Simulation summary

Formula  Space group  Method  Remark  Magnetic moment [μB per atom]
H₄LiNi₃  I4/mmm  DFT-r2SCAN  the magnetic order is undecided  0.00